Simulation summary

r²SCAN predicts that Cu2Mg3O6Zn [#12] has an E_f of -1.96 eV per atom.
r²SCAN gives In3O5 [#1] an E_f of -1.62 eV per atom.
r2SCAN+rVV10 predicts that CuTi2SbO6 [P-3] has an E_f of -2.40 eV per atom.
r²SCAN gives Mo3GaC2 [P-6m2] an E_f of -0.09 eV per atom.
r²SCAN gives Co4Na3Sn13 [#223] an E_f of 0.02 eV per atom.
r²SCAN predicts that Al11Ni12Si [#123] has an E_f of -0.66 eV per atom.
r²SCAN predicts that AlN3Ti2 [#164] has an E_f of -1.48 eV per atom.
r2SCAN+rVV10 predicts that LaYNiS5 [C2/m] has an E_f of -1.64 eV per atom.
r²SCAN predicts that InOsRe2Ta2 [#164] has an E_f of -0.14 eV per atom.
r²SCAN predicts that Ca3Ru [R-3c] has an E_f of 0.08 eV per atom.
r2SCAN+rVV10 gives Co2Ga2Ni [#139] an E_f of -0.20 eV per atom.
r2SCAN+rVV10 predicts that Ag2NbO3 [#28] has an E_f of -1.71 eV per atom.